Simulation summary

At the ωB97X-D3(BJ) level, the reactant complex of the gas-phase ligand exchange TaH3Cp2 + Al(CH3)3 → TaH3(CH3)Cp + Al(CH3)2Cp (singlet) shows a Ta-C distance (bond that the reaction breaks) of 2.38 Å, a Ta-C Mayer bond order (bond that the reaction breaks) of 2.12, a Al-C distance (bond that the reaction breaks) of 1.98 Å, a Al-C Mayer bond order (bond that the reaction breaks) of 1.03, a Ta-C distance (bond that the reaction forms) of 4.02 Å and a Ta-C Mayer bond order (bond that the reaction forms) of 0.00.